Calculated properties

Within an NMR calculation (GIPAW in r2SCAN-L), BaSnF4 [P4/nmm] (element: F) is found to have an Ω_max(¹⁹F) of 129 ppm.